First-principles data

## AuAl<sub>2</sub> (gold dialuminide) (Fm-3m), Nb incorporated on the Al sublattice (NbAl)
r²SCAN results
QTAIM atomic charge q(Nb): 1.29 e
local magnetic moment on Nb: 0 μ_B
Ω<sub>rel</sub>: 5.3 Å³
nearest Nb–Au separation: 2.64 Å
nearest Nb–Al separation: 3.02 Å